Simulation summary

Formula  Symmetry  Theory  Remark  Formation energy [eV per atom]  experiment
InGaAlAs3  P63mc  DFT (r2SCAN)  -  -0.5  -
inverse perovskite Ti₃InN  -  PET-OMat-S (machine-learned potential)  -  -0.9  -
Sn3TaSe6Te2  P2/m  MS-B86bl  doubtful: it includes the strain energy of another functional's geometry  -0.3  -
Li₂SrGeS₄  I4̄2m  PET-OMat-S (machine-learned potential)  -  -1.3  -
Mo₁₀AlSn  C2/m  SCAN+rVV10  -  0.1  -
In₃GaAlAs₅  Cm  hybrid DFT (HSE06)  -  -0.4  -
TiTa₂SiC₄  P3m1  DFT-LDA  doubtful: it includes the strain energy of another functional's geometry  0.0  -
Mg₂Ge₃  Pnnm  rMS-RPBEl  -  0.0  -
Pb₂Sn₄Te₃Se₃  C2/m  WC  doubtful: it includes the strain energy of another functional's geometry  -0.4  -
Sr₂SiO₄  I4/mmm  rMS-RPBEl  -  -2.6  Sr2SiO4 (phase not stated): formation enthalpy -2304.5 kJ/mol (298 K)
CdZn3Ge2O8  R-3m  AM05  doubtful: it includes the strain energy of another functional's geometry  -1.4  -
Ta₆Zn₂GaAl₃  C2  DFT (r2SCAN)  -  -0.2  -